First-principles data

When orthorhombic MnO$_{4}$V (Pmn2$_{1}$) is calculated with PBE+U, the max. atomic spin moment m$_{s}$ is 3.166 Bohr magnetons.
When trigonal CMoNTi (P3m1) is calculated with PET-OMAD-S (machine-learned potential) (remark: without LO-TO splitting), the highest Γ-point phonon frequency is 726 cm^-1.
We ran r2SCAN meta-GGA on orthorhombic Au$_{3}$S$_{2}$TaTe$_{2}$ (Cmm2) (-2.4% biaxial strain in the (010) plane) and found that its unit cell dimension a is 8.181 angstrom, its length of lattice vector b is 9.058 angstrom, its c lattice constant is 5.928 angstrom, its density is 8.249 g/cm3, its mean nearest-neighbour distance is 2.480 angstrom and its shortest Te–neighbor distance in the first coordination shell is 2.664 angstrom.
We ran SevenNet-l3i5 (machine-learned potential) on orthorhombic GeNi$_{6}$Si$_{5}$ (Pmm2) (remark: doubtful: it relaxed to a cell whose proportions differ from the given one's by over 8%) and found that its V/N is 12.0 Å3/atom.